DFT results

The (1 0 -1) surface plane of double perovskite Ca2AlTaO6 was studied in r2SCAN, where its surface energy γ equals 1.57 J/m2.
The (1 1 1) surface plane of Pt2Sn (No. 139) was studied in r2SCAN, where its surface energy γ equals 1.17 J/m2.